Calculated properties

We ran DFT-LDA on Ag2Zn4AlSi (P-6m2, No. 187) and found that its mean density of states in a window of roughly ±0.2 eV centred on EF is 0.293 states/eV per atom.
When Sc3Cu2Zn (P4/mmm, No. 123) is calculated with rMS-RPBEl, the mean density of states in a window of roughly ±0.2 eV centred on EF is 0.662 states/eV per atom.
When Pd3In2 (I4/mmm, No. 139) (in the Pd3Al2 lattice) is calculated with optB88-vdW, the mean density of states in a window of roughly ±0.2 eV centred on EF is 0.315 states/eV per atom.
When Ta2Ti3C2N3 (P3m1, No. 156) (in the Ta2Mo3C2N3 lattice) is calculated with AM05, the mean density of states in a window of roughly ±0.2 eV centred on EF is 0.813 states/eV per atom, the degree of spin polarisation around EF is 1.07 % and the largest atomic spin magnetic moment is 0.338 μ_B.
We ran rev-vdW-DF2 on CoCuW2P4 (P-3m1, No. 164) and found that its mean density of states in a window of roughly ±0.2 eV centred on EF is 0.455 states/eV per atom.
When L1₁-ordered PtCu (+4.5% equibiaxial strain in (11-20), other strain components zero) is calculated with LDA (VWN), the mean density of states in a window of roughly ±0.2 eV centred on EF is 0.477 states/eV per atom and the mean Fermi velocity ⟨vF⟩ is 6.911 10⁵ m/s.
We ran HSE06 hybrid DFT on TiTaCd2 (P4/mmm) (remark: doubtful: the cell isn't fully relaxed) and found that its mean density of states in a window of roughly ±0.2 eV centred on EF is 0.458 states/eV per atom, its degree of spin polarisation around EF is 14.53 % and its largest atomic spin magnetic moment is 1.111 μ_B.
When ReNiB2 (Amm2, No. 38) is calculated with HSEsol, the mean density of states in a window of roughly ±0.2 eV centred on EF is 0.203 states/eV per atom, the mean Fermi velocity ⟨vF⟩ is 5.451 10⁵ m/s, the shear modulus (VRH average) is 149.5 GPa, the Hill Young's modulus EH is 392.9 GPa, the isotropic Poisson ratio (VRH) is 0.315 and the polycrystalline longitudinal elastic wave velocity vl is 6.639 km s⁻¹.